{"formula": "full-Heusler MnRu2Sn", "xc": "DFT-r2SCAN", "E_f [eV/atom]": -0.2}
{"formula": "Cu19La5P12", "sg": "P-62m, no. 189", "xc": "DFT-r2SCAN", "E_f [eV/atom]": -0.6}
{"formula": "MgAl", "sg": "P4/mmm", "xc": "DFT-r2SCAN", "E_f [eV/atom]": 0.0}
{"formula": "Cd4S3Se", "sg": "Pmn21, no. 31", "xc": "r2SCAN+rVV10", "E_f [eV/atom]": -0.8}
{"formula": "Ni2Sc3Zn3", "sg": "P-62m, no. 189", "xc": "DFT-r2SCAN", "E_f [eV/atom]": -0.4}
{"formula": "protoenstatite (magnesium metasilicate)", "measured": "formation enthalpy -1544 kJ/mol (Pbcn, 298 K)", "xc": "DFT-r2SCAN", "E_f [eV/atom]": -3.1}
{"formula": "GaIr4Sc3", "sg": "Pmmm, no. 47", "xc": "DFT-r2SCAN", "E_f [eV/atom]": -1.0}
{"formula": "C2LuTa", "sg": "R-3m, no. 166", "xc": "DFT-r2SCAN", "E_f [eV/atom]": -0.8}
{"formula": "Al3GaN4", "sg": "Pm, no. 6", "xc": "DFT-r2SCAN", "E_f [eV/atom]": -1.4}
{"formula": "BiKTe2", "sg": "R-3m, no. 166", "xc": "r2SCAN+rVV10", "E_f [eV/atom]": -0.7}
{"formula": "α-As2BaZn2", "sg": "Pnma, no. 62", "xc": "r2SCAN+rVV10", "E_f [eV/atom]": -0.8}
{"formula": "beta-indium monoselenide", "sg": "P63/mmc, no. 194", "measured": "InSe (phase not stated): formation enthalpy -28.2 kcal/mol (298 K, combustion calorimetry)", "xc": "r2SCAN+rVV10", "E_f [eV/atom]": -0.7}